Computed values

1. TaNbAsP [Cm], +3% shear strain between [100] and [010]: PBEsol energy relative to the unstrained cell 4.760 meV/atom, shear stress 3.254 GPa
2. CaO [Pm-3m], at 2 GPa: HSE06 calculated smallest direct gap 4.841 eV, hole mass (harmonic mean over directions) 0.716 m_e; vs measured: CaO (NaCl type, Fm-3m) at ambient pressure: smallest direct gap = 6.88 eV (single crystal, 2 K, direct gap at X point)
3. ScAg3As2O8 [C2/m], +1.6% biaxial strain in the (100) plane: PBEsol energy relative to the unstrained cell 2.125 meV/atom, mean in-plane stress, positive in tension 1.802 GPa
4. AgZrNO [No. 123]: PET-OMAD-S (machine-learned potential) volume 12.0 Å³/atom
5. BaLaSn$_2$O$_6$ [No. 123]: HSE06 calculated band gap 0.00 eV
6. CsTaBr$_6$ [No. 12], on the lattice of CsTaCl6: DD-RSH-CAM calculated smallest direct gap 3.833 eV
7. LaZrN$_2$ [No. 123]: r2SCAN density 7.049 g/cm³, mean distance to the nearest neighbour 2.472 Å, lattice constant a 3.507 Å, lattice constant c 4.944 Å, mean distance from the La site to its 6 nearest neighbours 2.477 Å
8. HfZrTiSe$_6$ [No. 8], +2% uniaxial strain along [100]: r2SCAN+D3(BJ) calculated smallest direct gap 0.392 eV
9. SrPd$_2$SnP [No. 107], -1.2% biaxial strain in the (001) plane: MACE-MPA-0 (machine-learned potential) energy relative to the unstrained cell 0.833 meV/atom, mean in-plane stress, positive in tension -0.545 GPa
10. MnCo$_3$ [No. 194], +2% biaxial strain in the (0001) plane, other dimensions held: r2SCAN (remark: doubtful) energy relative to the unstrained cell 12.62 meV/atom, mean in-plane stress, positive in tension 8.547 GPa
11. Pd$_5$SnAs$_2$ [No. 71], on the lattice of Ni5SnAs2: PBEsol density of states within about 0.2 eV of the Fermi level 0.382 states/eV per atom
12. Hf2V3Rh [R-3m], +0.5% biaxial strain in the (0001) plane: PBEsol density of states within about 0.2 eV of the Fermi level 0.691 states/eV per atom, energy relative to the unstrained cell 0.561 meV/atom, mean in-plane stress, positive in tension 1.115 GPa
13. Pd$_3$Al [No. 139]: N12-SX calculated band gap 0.00 eV
14. CaTiS$_3$ [No. 221]: PBEsol volume 20.5 Å³/atom
15. InAl$_4$As$_4$Sb [No. 119]: r2SCAN volume 25.2 Å³/atom
16. Hf$_2$TaTe$_6$ [No. 12]: r2SCAN+rVV10 mean distance from the Hf site to its 6 nearest neighbours 2.867 Å